{"formula": "GdScO3", "sg": "Pnma", "case": "+3% uniaxial strain along [100], other dimensions held", "xc": "SevenNet-l3i5 (machine-learned potential)", "strain energy per atom [meV/atom]": 10.22, "tension-positive uniaxial stress [GPa]": 8.329}
{"formula": "SnGe2C", "sg": "R3m, no. 160", "case": "(0001)-plane biaxial strain: +2%, cell clamped out of plane", "xc": "PET-OMAD-S (machine-learned potential)", "strain energy per atom [meV/atom]": 9.984, "mean in-plane normal stress in the tension-positive convention [GPa]": 4.006}
{"formula": "digallium pentatelluride", "sg": "I4/m, no. 87", "case": "+2.4% strain applied along the [001] axis", "xc": "DFT (PBEsol)", "strain energy per atom [meV/atom]": 3.266, "tension-positive uniaxial stress [GPa]": 1.436}
{"formula": "Cr2Mn", "sg": "Cmcm, no. 63", "case": "biaxially strained by +1.6% in the (010) plane", "xc": "CHGNet 0.3.0 (machine-learned potential)", "strain energy per atom [meV/atom]": 2.021, "mean in-plane normal stress in the tension-positive convention [GPa]": 1.831}
{"formula": "CdGaAlSSe3", "sg": "P1, no. 1", "case": "biaxially strained by -1% in the (001) plane", "xc": "SevenNet-0 (machine-learned potential)", "strain energy per atom [meV/atom]": 0.626, "mean in-plane normal stress in the tension-positive convention [GPa]": -0.388}
{"formula": "hexagonal InGaO3", "case": "-2.25% strain applied along the [11-20] axis", "xc": "r2SCAN meta-GGA", "strain energy per atom [meV/atom]": 3.679, "tension-positive uniaxial stress [GPa]": -4.599}
{"formula": "ScAl2N3", "sg": "P-6m2, no. 187", "case": "+1.5% strain applied along the [1-100] axis", "xc": "r2SCAN meta-GGA", "strain energy per atom [meV/atom]": 1.305, "tension-positive uniaxial stress [GPa]": 2.662}
{"formula": "AlP", "sg": "P42/mnm", "case": "+3% biaxial strain in the (100) plane", "xc": "r2SCAN meta-GGA", "strain energy per atom [meV/atom]": 17.04, "mean in-plane normal stress in the tension-positive convention [GPa]": 4.367}
{"formula": "Na2BeGeSe3S", "sg": "P1, no. 1", "case": "biaxially strained by -0.75% in the (001) plane", "xc": "PET-OMat-S (machine-learned potential)", "strain energy per atom [meV/atom]": 0.628, "mean in-plane normal stress in the tension-positive convention [GPa]": -0.540}
{"formula": "LaYPt2", "sg": "Amm2, no. 38", "case": "biaxially strained by -0.8% in the (001) plane", "xc": "MACE-MPA-0 (machine-learned potential)", "strain energy per atom [meV/atom]": 1.117, "mean in-plane normal stress in the tension-positive convention [GPa]": -0.935}
{"formula": "La6IrO12", "sg": "R-3, no. 148", "case": "+2.4% strain applied along the [0001] axis", "xc": "MACE-MPA-0+D3(BJ) (machine-learned potential)", "strain energy per atom [meV/atom]": 3.704, "tension-positive uniaxial stress [GPa]": 3.027}
{"formula": "InGa3As4", "sg": "Pmm2, no. 25", "case": "(010)-plane biaxial strain: +1%, cell clamped out of plane", "xc": "GFN1-xTB (tight binding)", "strain energy per atom [meV/atom]": 2.043, "mean in-plane normal stress in the tension-positive convention [GPa]": 1.324}
{"formula": "Ruddlesden-Popper barium orthostannate", "sg": "I4/mmm, no. 139", "case": "under +3% shear between [001] and [100]", "xc": "DFT (PBEsol)", "strain energy per atom [meV/atom]": 1.946, "shear stress σs [GPa]": 1.283}
{"formula": "O1-nickel dioxide", "case": "+1.5% strain applied along the [1-100] axis", "xc": "PET-MAD-S 1.6+D3(BJ) (machine-learned potential)", "strain energy per atom [meV/atom]": 2.266, "tension-positive uniaxial stress [GPa]": 4.807}
{"formula": "TiNiGe", "sg": "Pnma, no. 62", "case": "biaxially strained by -0.75% in the (001) plane", "xc": "HISS", "strain energy per atom [meV/atom]": 1.590, "mean in-plane normal stress in the tension-positive convention [GPa]": -2.596}
{"formula": "wurtzite magnesium telluride", "case": "biaxially strained by -1.5% in the (0001) plane", "xc": "WC", "strain energy per atom [meV/atom]": 2.984, "mean in-plane normal stress in the tension-positive convention [GPa]": -0.897}